formula  case  method  remark  mean partial charge from Bader analysis on the oxygen attached to it before momentum transfer [e]
α-cristobalite SiO2(101) with 4.9 F per nm², after adding 3.7 HF per nm²  recoil ejection of SiF2(OH) from the surface, surface-normal impulse toward the vacuum on all of SiF2(OH), linked to the slab by 1 Si–O bond, its Si located 1.03 Å below the uppermost atom, 1.63 nm² cell at 0 K  DFT-r2SCAN  -  -1.61
rearranged form of amorphous Al2O3 with F, then modified (O replaced by 2 F: 1.8 per nm²)  recoil ejection of AlF from the surface, outward-normal kick to the whole AlF group, 1 Al-O and 3 Al-F bonds to the surface, Al 1.46 Å below the highest atom, 1.11 nm² cell, 0 K  DFT-r2SCAN  a learned potential made the glass  -1.62